We ran RPBE//r2SCAN+rVV10 on the etch step (*Ge)GeCl3 + Br(g) → *Ge• + GeBrCl3(g) (Br• breaking the last Ge-Ge back bond; once the site has reacted with 2 Cl2) on Ge(100)-(2×1), with one Cl on each dimer atom (1.28 nm² cell) (remark: r2SCAN+rVV10 missed its lab check on barriers; includes the strain of a crowded layer; semilocal DFT tends to lower or remove radicals' barriers) and found that its activation barrier (from the adsorbed state) is 0.50 eV and its reverse barrier (from the adsorbed products) is 4.52 eV.

When the reaction Si2H6* + Cl* → SiH3SiH2* + HCl* on Ru/Si-terminated CsCl-type RuSi(110) precovered with 7.2 Cl per nm² (slab cell with a surface area of 0.97 nm²) is calculated with r2SCAN+rVV10//rev-vdW-DF2 (remark: not checked against measurements; the surface itself rearranges; the layer rearranges into a higher form than its reference, and a lower one may exist; an adsorbed state may be short-lived; an adsorbate has partly split), the reaction energy (each species adsorbed separately) is 0.51 eV.

When H interstitial near the o-Hf0.5Zr0.5O2(100)/a-Al2O3 interface (1.4 Å into the orthorhombic Hf0.5Zr0.5O2 from interface 1, bonded to 1 O + 1 Zr at charge +1, bonded to 2 Hf + 1 Zr at charge -2) is calculated with HSE (remark: one site in one model), the net spin moment (charge state -2) is 1 μB, the length of the H atom's shortest bond, to Hf (charge state -2) is 1.970 Å, the intrinsic atomic orbital (IAO) charge of the H atom (charge state -2) is -0.18 e and the largest Hirshfeld spin of one atom, on Zr (charge state -2) is 0.56 μB.

We ran PBEsol ΔSCF on r2SCAN geometries on F on O's site next to Sr on Zr's site in monoclinic ZrO2 (P21/c) (charge -1, on the O site with 3 Zr at 2.05 to 2.16 Å, atom: O with 2 Zr at 1.95 to 2.05 Å and 1 Sr at 2.28 Å, 2.3 Å from the defect) (remark: such values missed their lab check) and found that its core-level O 1s binding-energy shift (relative to the same site in the perfect crystal) is -0.56 eV and its core-level O 1s binding-energy shift (relative to the mean over O's sites in the perfect crystal) is -0.79 eV.

When the reaction O-Ge(OMe)3* + Sb(SiMe3)3 → O-Ge(OMe)2(Sb(SiMe3)2)* + SiMe3(OMe) (ligand swap with a co-reactant; following O-H* + Ge(OMe)4 → O-Ge(OMe)3* + MeOH; the grafted Ge is bonded to one O of the surface) on low-cristobalite SiO2(101) with 4.9 single silanol groups per square nanometre (in-plane supercell area 1.63 nm²) is calculated with r2SCAN+rVV10 (remark: not checked against measurements), the adsorption energy before reaction (negative if bound) is -0.75 eV, the reaction energy (from the separated reactants to the separated products) is -1.42 eV, the reaction energy (from the separated reactants to the separated products, at the best site found) is -1.59 eV, the reaction energy (from the separated reactants to the adsorbed products, before desorption) is -1.79 eV and the desorption energy of the gaseous product is 0.37 eV.

We ran r²SCAN on an O vacancy with added N near the interface of amorphous HfO2 on amorphous In2O3 (2.0 Å into the amorphous HfO2 from interface 1) (remark: one site in one model; a lower state of another sort isn't counted; a lower structure may be missing; includes a wider rearrangement of the stack; not checked against measurements) and found that its binding energy (positive if bound) relative to a free N atom (charge +2 before and after) is 2.78 eV.

When an interstitial C atom next to a Lu vacancy in Al-Lu compound Al3Lu (#221) is calculated with r2SCAN + defect scattering theory (remark: not checked against measurements), the residual resistivity in the dilute limit is 21.9 μΩ cm per at.%.

When diffusion of the interstitial C along the Σ5 (310)[001] symmetric tilt grain boundary in fluorite NiSi2 is calculated with r²SCAN (remark: not checked against measurements), the migration barrier (along [001]) is 1.88 eV, the migration barrier (along [1-30]) is 2.01 eV, the migration barrier in the easiest direction minus the bulk's is 1.32 eV and the migration barrier in the easiest direction minus the bulk's, plus the segregation energy is -1.01 eV.

We ran r2SCAN+rVV10 on polar o-Hf0.5Zr0.5O2 co-doped with cation-site Sc (3.12%) and anion-site H (1.56%) (stress-free, one Zr16Hf15ScO63H SQS, monodomain, 1 = long axis, 3 = polarization direction with fluorite as the nonpolar reference) (remark: not checked against measurements) and found that its piezoelectric constant d33 is -2.2 pm/V, its piezoelectric constant d31 is -2.3 pm/V, its piezoelectric constant d32 is -2.5 pm/V, its piezoelectric constant d15 is -2.5 pm/V, its piezoelectric constant d24 is 7.1 pm/V and its piezoelectric constant d33,f of a clamped film (along c) is -3.69 pm/V.

We ran r2SCAN+rVV10 on rev-vdW-DF2 geometries on an ordered monolayer of the phosphonic acid C18H39O3P (R-PO(OH)2 → RPO3H* + ½ H2, R = octadecyl) on bare Rh(111) substrate (areal density 3.22 nm⁻², 1-molecule supercell) (remark: this kind of calculation missed its lab check; such changes were mostly too negative) and found that its change in work function on coating is -1.58 eV.

When thermal ALD of molybdenum films on Mo(110) from Mo(C6H6)2, with H2O as the second reactant (doses: 10 Pa for 2 s then 100 Pa for 10 s, with 5 s purges) is calculated with a mean-field microkinetic model on r2SCAN+rVV10//rev-vdW-DF2 (worse than guessing on published processes) (remark: this model missed its lab check; the model has no sink for the precursor's carbon, so any that stays limits growth; saturation is unsure, as dense layers rebuild the surface; unlimited, CVD-like growth from an endless supply of gas, with solid C favoured), the net Mo growth per cycle (400 °C) is 51 atoms/nm².

When a substitutional Cu dopant in Ru (#194) (96 atoms in the defect-free supercell) is calculated with r²SCAN, the Bader charge of Cu is 0.06 e, the shortest Cu-Ru distance is 2.65 Å, the displacement of Cu off the lattice site is 0.00 Å, the coordination number of Cu is 12, the relaxation volume is -1.2 Å³ and the lowest principal value of the elastic dipole tensor is -2.9 eV.

We ran rev-vdW-DF2 on the band of the rock of AsH2 bonded to Si (one mode per cell) at the reacting site after the step AsH3(g) → AsH2* + H* (at the two atoms of one dimer (bare Si and bare Si)) on clean Si0.25Ge0.75(001)-2×1 (2.5 nm² cell) (remark: the product may have lower forms) and found that its harmonic wavenumber is 604 cm-1.

When an O atom occupying a C lattice site next to a C vacancy in 4H-SiC (hexagonal and quasi-cubic C sites, net spin 0 μB at charge 0 and 1 μB at charge -1, metastable configuration at charge 0) is calculated with HISS (remark: such values missed their lab check), the vertical photoionization energy (electron release from charge -1) is 0.71 eV and the vertical emission energy if radiative (hole capture at charge -1) is 2.97 eV.

When an O vacancy near the interface of SiO2 on the polar faces of Al0.25Ga0.75N (3.0 Å into the amorphous SiO2 from interface 1, the metal face, (0001), of Al0.25Ga0.75N against SiO2, total charge 0, reaction: Si-Si + a free H atom → Si• + H-Si, or a bridge of H) is calculated with r2SCAN + harmonic transition-state theory (remark: one path at one site in one model; only H's modes are counted; no tunnelling; not checked against measurements), the kinetic isotope effect on the forward rate, hydrogen over deuterium (at 125 °C) is 1.3, the kinetic isotope effect on the forward rate, hydrogen over deuterium (at 400 °C) is 1.4, the kinetic isotope effect on the reverse rate, hydrogen over deuterium (at 125 °C) is 4.0 and the kinetic isotope effect on the reverse rate, hydrogen over deuterium (at 400 °C) is 2.2.

We ran rev-vdW-DF2 on an ordered monolayer of the carboxylic acid C13H23F3O2 (R-COOH → RCOO* + ½ H2, R = 12,12,12-trifluorododecyl) on bare W(110) substrate (areal density 3.54 nm⁻², 1-molecule supercell) (remark: not checked against measurements; a carboxylate has bent over, and binds through its carbon too) and found that its reaction energy per molecule (from the uncoated surface and the gas, negative if favourable) is -3.29 eV and its reaction energy per area (from the uncoated surface and the gas, negative if favourable) is -11.6 eV/nm².